formula & symmetry & system & theory & site-averaged phosphorus 2p3/2 XPS binding energy calculated with a core hole [eV] & span of 2p3/2 XPS binding energies over all phosphorus sites [eV] \\
\hline
F3 H2 P1 & P1, no. 1 & element: P & r2SCAN, with a core hole & 130.86 & 2.36 \\